{"formula": "ScAlRu2", "sg": "Fm-3m", "xc": "HSE12s", "remark": "doubtful: it includes the strain energy of another functional's geometry", "energy relative to the composition-weighted average of ScRu and AlRu in their Pm-3m forms [meV per atom]": 64.22}